Calculated properties

r²SCAN+rVV10 run on tetragonal manganese iron selenide MnFeSe₂ (P4̄m2, tetragonal) finished: elastic constant (C11) = 59.4 GPa, elastic constant (C12) = 19.4 GPa, elastic constant (C13) = 14.2 GPa, elastic constant (C33) = 25.4 GPa, elastic constant (C44) = 13.2 GPa, elastic constant (C66) = 33.3 GPa
r²SCAN+U+rVV10 run on NiGa2Cl8 (C2/c) finished: elastic constant (C11) = 29.9 GPa, elastic constant (C12) = 10.6 GPa, elastic constant (C13) = 13.0 GPa, elastic constant (C22) = 16.0 GPa, elastic constant (C23) = 6.6 GPa, elastic constant (C33) = 30.7 GPa
r2SCAN run on tetragonal yttrium selenide Y₄Se₇ (P4̄2m, tetragonal) finished: elastic constant (C11) = 130 GPa, elastic constant (C12) = 46.6 GPa, elastic constant (C13) = 47.0 GPa, elastic constant (C33) = 141 GPa, elastic constant (C44) = 36.9 GPa, elastic constant (C66) = 44.0 GPa
r2SCAN run on triclinic PdS₂Se₂ (P1̄, triclinic) finished: elastic constant (C11) = 76.6 GPa, elastic constant (C12) = 24.8 GPa, elastic constant (C13) = 24.4 GPa, elastic constant (C22) = 63.0 GPa, elastic constant (C23) = 26.2 GPa, elastic constant (C33) = 86.9 GPa
r2SCAN run on orthorhombic rubidium samarium copper sulfide RbSm₂CuS₄ (Cmcm, orthorhombic) finished: elastic constant (C11) = 114 GPa, elastic constant (C12) = 35.2 GPa, elastic constant (C13) = 25.1 GPa, elastic constant (C22) = 83.4 GPa, elastic constant (C23) = 39.9 GPa, elastic constant (C33) = 102 GPa
r2SCAN run on orthorhombic Sc₂Cu intermetallic (Pnma, orthorhombic) finished: elastic constant (C11) = 104 GPa, elastic constant (C12) = 51.3 GPa, elastic constant (C13) = 63.1 GPa, elastic constant (C22) = 131 GPa, elastic constant (C23) = 56.6 GPa, elastic constant (C33) = 126 GPa
r²SCAN+U run on Mn6O5F7 (P1) finished: elastic constant (C24) = -22.4 GPa, elastic constant (C25) = -15.4 GPa, elastic constant (C26) = -54.2 GPa, elastic constant (C34) = -24.0 GPa, elastic constant (C35) = -28.2 GPa, elastic constant (C36) = -19.2 GPa
r2SCAN run on tetragonal TiTa₃Ir₄ intermetallic (P4/mmm, tetragonal) finished: elastic constant (C11) = 473 GPa, elastic constant (C12) = 158 GPa, elastic constant (C13) = 214 GPa, elastic constant (C33) = 454 GPa, elastic constant (C44) = 127 GPa, elastic constant (C66) = 61.9 GPa